DFT results

With r²SCAN, we obtain for the (1-10) surface of Sr7Sn23Sb2O32 (P1) (remark: may be polar) a surface energy per unit area of 0.35 J/m². Calculations on Ga3BAs4 (I-42m) with r²SCAN yield a ρ of 5.35 g cm⁻³, a decomposition energy ΔEd (compound minus competing phases) of 81 meV per atom and an energy of cohesion of 3.56 eV per atom.